LDA gives polar orthorhombic (Pca21) HfO2 with Nd on 18.8% of the cation sites and compensating vacancies on 4.69% of the O sites (stress-free, one quasi-random Hf26Nd6O61 cell) (remark: not checked against measurements; the polar phase is strongly distorted) a ⟨ε∞⟩ of 5.01. r²SCAN predicts that P21/c Hf₀.₅Zr₀.₅O₂ co-doped with 6.25% La and 3.12% Ce on the cation sublattice, charge-compensated by vacancies on 1.56% of O sites (stress-free, one quasi-random Zr15Hf14La2CeO63 cell) (remark: not checked against measurements) has a ⟨ε∞⟩ of 4.77. r2SCAN+rVV10 predicts that La-substituted m-phase ZrO₂ (P21/c) with a La cation fraction of 6.25% and a compensating O-vacancy fraction of 1.56% (stress-free, one quasi-random Zr30La2O63 cell) (remark: not checked against measurements) has a ⟨ε∞⟩ of 4.87. LDA gives polar orthorhombic Hf₀.₅Zr₀.₅O₂ (space group 29) with a cation-site Si fraction of 6.25% ((111) film at -2% biaxial strain, one quasi-random Hf15Zr15Si2O64 cell) (remark: not checked against measurements) a ⟨ε∞⟩ of 5.23. LDA gives Hf₀.₅Zr₀.₅O₂ (polar orthorhombic Pca2₁) doped with Sm on 12.5% of the cation sublattice and charge-balanced by vacancies on 3.12% of O sites (stress-free, one quasi-random Hf14Zr14Sm4O62 cell) (remark: not checked against measurements; the polar phase is strongly distorted) a ⟨ε∞⟩ of 5.21. r2SCAN+rVV10 predicts that P21/c Hf₀.₅Zr₀.₅O₂ co-doped with 12.5% La and 6.25% Ge on the cation sublattice, charge-compensated by vacancies on 3.12% of O sites (stress-free, one quasi-random Hf13Zr13La4Ge2O62 cell) (remark: not checked against measurements) has a ⟨ε∞⟩ of 4.68. r²SCAN gives Hf₀.₅Zr₀.₅O₂ in the tetragonal P42/nmc phase with 3.12% anion-site N substitution and compensating vacancies on 1.56% of the O sites (stress-free, one quasi-random Hf16Zr16O61N2 cell) (remark: not checked against measurements) a ⟨ε∞⟩ of 4.99. r²SCAN predicts that polar orthorhombic (Pca21) HfO2 with Sc on 6.25% of the cation sites and compensating vacancies on 1.56% of the O sites (stress-free, one quasi-random Hf30Sc2O63 cell) (remark: not checked against measurements) has a ⟨ε∞⟩ of 4.67. r2SCAN+rVV10 predicts that t-phase ZrO₂ (P42/nmc) with 3.12% Mg (cation-site basis) and 1.56% compensating O vacancies (O-site basis) (clamped to the polar phase's (001) plane at 0% biaxial strain, in its own lowest orientation, one quasi-random Zr31MgO63 cell) (remark: not checked against measurements) has a ⟨ε∞⟩ of 5.00. r²SCAN gives t-phase ZrO₂ (P42/nmc) with 6.25% In (cation-site basis) and 1.56% compensating O vacancies (O-site basis) (clamped to the polar phase's (111) plane at 0% biaxial strain, in its own lowest orientation, one quasi-random Zr30In2O63 cell) (remark: not checked against measurements) a ⟨ε∞⟩ of 5.02. r²SCAN predicts that tetragonal (P42/nmc) ZrO2 with La on 3.12% of the cation sites, Gd on 3.12% of the cation sites and compensating vacancies on 1.56% of the O sites (stress-free, one quasi-random Zr30LaGdO63 cell) (remark: not checked against measurements) has a ⟨ε∞⟩ of 5.01. PBEsol gives titanium-doped tetragonal-phase Hf₀.₅Zr₀.₅O₂ (P42/nmc), doping level 37.5% of cation sites (stress-free, one quasi-random Ti12Hf10Zr10O64 cell) (remark: not checked against measurements; the tetragonal cell is distorted, and is tetragonal only on average) a ⟨ε∞⟩ of 5.97. HSE06 gives P21/c HfO₂ with 6.25% of the cations replaced by Ti (stress-free, one quasi-random Hf30Ti2O64 cell) (remark: not checked against measurements) a ⟨ε∞⟩ of 4.36. r2SCAN+rVV10 predicts that tetragonal (P42/nmc) Hf0.5Zr0.5O2 with Pb on 9.38% of the cation sites and compensating vacancies on 4.69% of the O sites (stress-free, one quasi-random Zr15Hf14Pb3O61 cell) (remark: not checked against measurements; the tetragonal cell is distorted, and is tetragonal only on average) has a ⟨ε∞⟩ of 5.02. HSE06 gives monoclinic (P21/c) ZrO2 with La on 12.5% of the cation sites, Ti on 6.25% of the cation sites and compensating vacancies on 3.12% of the O sites (stress-free, one quasi-random Zr26La4Ti2O62 cell) (remark: not checked against measurements) a ⟨ε∞⟩ of 4.50. r2SCAN+rVV10 predicts that t-phase Hf₀.₅Zr₀.₅O₂ (P42/nmc) with 18.8% Yb (cation-site basis) and 4.69% compensating O vacancies (O-site basis) (stress-free, one quasi-random Hf13Zr13Yb6O61 cell) (remark: not checked against measurements; nearer to cubic than to tetragonal) has a ⟨ε∞⟩ of 4.73. r2SCAN+rVV10 gives polar orthorhombic ZrO₂ (space group 29) with a cation-site Ge fraction of 3.12% (stress-free, one quasi-random Zr31GeO64 cell) (remark: not checked against measurements) a ⟨ε∞⟩ of 5.03. PBEsol predicts that Bi-substituted m-phase ZrO₂ (P21/c) with a Bi cation fraction of 12.5% and a compensating O-vacancy fraction of 3.12% (stress-free, one quasi-random Zr28Bi4O62 cell) (remark: not checked against measurements) has a ⟨ε∞⟩ of 5.44. r2SCAN+rVV10 gives monoclinic (P21/c) Hf0.5Zr0.5O2 with Y on 12.5% of the cation sites and compensating vacancies on 3.12% of the O sites (stress-free, one quasi-random Hf14Zr14Y4O62 cell) (remark: not checked against measurements) a ⟨ε∞⟩ of 4.58. r2SCAN+rVV10 predicts that P21/c-phase ZrO₂ doped with molybdenum (6.25% of cation sites), charge-balanced by cation vacancies (3.12% of cation sites) (stress-free, one quasi-random Zr29Mo2O64 cell) (remark: not checked against measurements) has a ⟨ε∞⟩ of 5.06. LDA predicts that (Si, Ce) co-doped monoclinic HfO₂ (P21/c) with 6.25% Si and 6.25% Ce on the cation sites (stress-free, one quasi-random Hf28Si2Ce2O64 cell) (remark: not checked against measurements) has a ⟨ε∞⟩ of 5.02. r²SCAN gives vacancy-compensated N-doped HfO₂ (monoclinic, P21/c) with 6.25% N on anion sites and 3.12% vacancies on O sites (stress-free, Hf32O58N4 cell) (remark: not checked against measurements) a ⟨ε∞⟩ of 4.68. PBEsol predicts that (Al, Mo) co-doped monoclinic ZrO₂ (P21/c) with 12.5% Al and 6.25% Mo on the cation sites (stress-free, one quasi-random Zr26Al4Mo2O64 cell) (remark: not checked against measurements) has a ⟨ε∞⟩ of 5.33. r²SCAN predicts that t-phase Hf₀.₅Zr₀.₅O₂ (P42/nmc) with 6.25% Al (cation-site basis) and 1.56% compensating O vacancies (O-site basis) (clamped to the polar phase's (111) plane at 0% biaxial strain, in its own lowest orientation, one quasi-random Hf15Zr15Al2O63 cell) (remark: not checked against measurements; the tetragonal cell is distorted, and is tetragonal only on average) has a ⟨ε∞⟩ of 4.74.